{"formula": "SrMg3Hf4O12", "sg": "R3", "case": "neutral O vacancy, O-rich", "xc": "r²SCAN", "energy of formation [eV]": 7.02}
{"formula": "dinickel silicide (Ni2Si)", "sg": "Pnma", "case": "neutral Vac_Ni, Ni-rich", "xc": "r²SCAN", "energy of formation [eV]": 1.17}
{"formula": "Hf2Bi", "sg": "C2/m", "case": "neutral Vac_Hf, Hf-rich", "xc": "r²SCAN", "energy of formation [eV]": 1.66}
{"formula": "lithium niobite (LiNbO2)", "sg": "R3m", "case": "neutral Vac_Nb, Nb-rich", "xc": "r²SCAN", "energy of formation [eV]": 3.59}
{"formula": "Co2AlB2", "sg": "Cmmm", "case": "neutral Vac_Al, Al-rich", "xc": "r²SCAN", "energy of formation [eV]": 2.12}
{"formula": "MgIn3SiAs4P", "sg": "C222", "case": "neutral Vac_Mg, Mg-rich", "xc": "r²SCAN", "energy of formation [eV]": 3.41}
{"formula": "Hf3NiPt2", "sg": "Pnma", "case": "neutral Vac_Ni, Ni-rich", "xc": "r²SCAN", "energy of formation [eV]": 2.28}
{"formula": "Li16Zn8Al16Se37S2", "sg": "P1", "case": "neutral Vac_Zn, Zn-rich", "xc": "r2SCAN+rVV10", "energy of formation [eV]": 0.07}
{"formula": "Cs2SrP2O6", "sg": "R-3m", "case": "neutral Vac_O, O-rich", "xc": "r²SCAN", "energy of formation [eV]": 5.13}
{"formula": "Hf2VCrC3", "sg": "Cm", "case": "neutral Va_C, C-rich", "xc": "r²SCAN", "energy of formation [eV]": 2.16}
{"formula": "Fe4Ni5Al10", "sg": "I4/m", "case": "neutral Fe vacancy, Fe-rich", "xc": "PBEsol", "energy of formation [eV]": 0.33}
{"formula": "La3MnSi5", "sg": "Imma", "case": "neutral Vac_Mn, Mn-rich", "xc": "r²SCAN", "energy of formation [eV]": 0.62}
{"formula": "La3Ni4O12", "sg": "R-3c", "case": "neutral Vac_O, O-rich", "xc": "r²SCAN", "energy of formation [eV]": 0.10}
{"formula": "Ni2PtGa", "sg": "P4/mmm", "case": "neutral Ga vacancy, Ga-rich", "xc": "PBEsol", "energy of formation [eV]": 3.16}
{"formula": "Cu3ZnGa2Si5AsP12", "sg": "P1", "case": "neutral Vac_Cu, Cu-rich", "xc": "r²SCAN", "energy of formation [eV]": 1.40}
{"formula": "ordered Y2Mg0.25Cd0.75Se4", "sg": "P-4m2", "case": "neutral Vac_Se, Se-rich", "xc": "r2SCAN+rVV10", "energy of formation [eV]": 3.64}